| compound | case | theory | remark | result |
|---|---|---|---|---|
| Ru(CO)₂ on Al-terminated RuAl(100) with 16.7 O atoms per nm² preadsorbed | 1.07 nm² cell | rev-vdW-DF2 | this method missed its lab check on clean surfaces; the surface itself rearranges; the layer rearranges into a lower form than its reference; the layer has a lower arrangement that the search missed | formation energy (against Ru(s), CH4(g), H2O(g) and H2(g)) 3.60 eV |
| free-standing (100) slab of polar orthorhombic (Pca21) HfO₂ with 6 cation layers | polar axis c, 1×2 cell, bare, doped with 1 Mg for Hf and 1 O vacancy per 51 Å² cell, dopants in the outermost cation layer | one-shot HSE06 on r2SCAN+rVV10 orbitals and geometries | not checked against measurements; the doped film is only metastable; the k-mesh can miss a band edge | ionisation energy (face near the dopants) 8.36 eV; ionisation energy (far face) 8.37 eV; electron affinity (face near the dopants) 3.04 eV; electron affinity (far face) 3.05 eV; calculated band gap (counting any surface states) 5.32 eV |
| gaseous GaMe3(OMe2) | name: (dimethyl ether)trimethylgallium | G0W0@ωB97X-D3(BJ)//ωB97X-D3(BJ) | not checked against measurements | binding energy of occupied level 8 (counted from the highest, with levels of like energy grouped) 15.0 eV; binding energy of occupied level 9 (counted from the highest, with levels of like energy grouped) 17.2 eV; binding energy of occupied level 10 (counted from the highest, with levels of like energy grouped) 17.3 eV; binding energy of occupied level 11 (counted from the highest, with levels of like energy grouped) 21.1 eV; binding energy of occupied level 12 (counted from the highest, with levels of like energy grouped) 21.7 eV; binding energy of occupied level 13 (counted from the highest, with levels of like energy grouped) 22.0 eV |
| Lu-doped ZnO (P63mc, 1.39% of Zn sites substituted, 5.9×10²⁰ cm⁻³) | periodic array of neutral dopants, at the undoped r2SCAN lattice, no spin-orbit coupling | TASK on r2SCAN geometries | not checked against measurements | number of free electrons per dopant 1 |